| formula | symmetry | functional | electronic DOS in a window of about ±0.2 eV centered on the Fermi energy [states/eV per atom] |
|---|---|---|---|
| TaZr3C2N2 | Cmmm | BEEF-vdW | 0.302 |